Compound & Space group & Method & Remark & Result \\
\hline
intermetallic IrSn$_{2}$ & Fm$\bar{3}$m & LDA & - & density of states within about 0.2 eV of the Fermi energy 0.462 states/eV per atom; average band velocity magnitude at E$_{F}$ 7.298 10⁵ m/s \\
Fe$_{6}$Al$_{2}$N (iron aluminum nitride) & P4/mmm & PBEsol & doubtful & density of states within about 0.2 eV of the Fermi energy 0.784 states/eV per atom \\